DFT results

reduced-density amorphous InGaZnO₄ (ρ = 5.53 g cm⁻³), O atom (neighbours Zn at 1.98 Å (which has 3 O), Zn at 2.04 Å (4 O), In at 2.13 Å (6 O), In at 2.14 Å (5 O); 2.67 Å from the defect) at an O vacancy holding one H (charge +1; as H on metal; the missing O was bonded to 2 In, 1 Ga and 1 Zn; nearest metals Ga at 1.7 Å, Zn at 2.0 Å, In at 2.6 Å, In at 2.9 Å and Ga at 3.2 Å) by r2SCAN meta-GGA (remark: such values missed their lab check; a learned potential made the glass) -> ¹⁷O quadrupolar coupling constant C_Q -1.90 MHz, quadrupolar asymmetry 0.45